Simulation summary

| Crystal | System | Theory | Mean distance from P to 4 O neighbours (for the defect's P) [Å] |
|---|---|---|---|
| hexagonal GeO2 | P dopant on a Ge site (PGe), defect charge +1, C2 point symmetry | PBEsol at r2SCAN's lattice | 1.552 |